Calculated properties

[DD-PBE0 on HSE06 geometries] ferroelectric orthorhombic HfO₂, Sr–N complex (Sr_Hf–N_O), charge 0, spin 1/2, on the O site with 3 Hf at a mean 2.10 Å, about C1 symmetry, nucleus: Sr with 7 O at 2.34 to 2.92 Å and 1 N at 2.71 Å, part of the defect, 2.71 Å from the atom with the most spin (remark: the electron may be partly the host's own): electric quadrupole coupling constant of strontium-87 = 84.9 MHz, atomic spin population (Voronoi partitioning) = 0.002 electrons